Computed values

crystal & space group & case & functional & optical reflectivity at a wavelength of 589 nm [%] & refractive index n (λ = 589 nm) & k at 589 nm & refractive index n (λ = 193 nm) & k at 193 nm \\
\hline
MoSiO2 & P3m1 & - & r²SCAN+rVV10 & 77.30 & 1.108 & 3.884 & 1.933 & 1.336 \\
monoclinic Zr4CoPt3Ge4 & Pm & - & PBEsol & 50.91 & 3.849 & 2.802 & 1.967 & 2.296 \\
tetragonal Sr2ZnAg4Ga3 & P-4m2 & - & r2SCAN & 73.48 & 1.369 & 3.878 & 1.040 & 1.605 \\
orthorhombic V3C & Cmcm & - & mBEEF & 55.64 & 4.114 & 3.308 & 1.735 & 2.545 \\
tetragonal TaRhAu & I4mm & - & PBEsol & 50.26 & 5.181 & 1.859 & 1.530 & 2.343 \\
tetragonal TaFeGa5 & P4/mmm & (001) plane strained biaxially by -2.25%, remaining dimensions unchanged & optPBE-vdW & 51.48 & 3.347 & 2.949 & 1.478 & 3.173 \\
tetragonal Na2MnSnSe4 & I-4 & - & r2SCAN & 23.20 & 2.793 & 0.399 & 1.849 & 1.387 \\
AgCu2O4 & Imma & - & PBEsol & 39.83 & 2.588 & 2.081 & 1.512 & 1.314 \\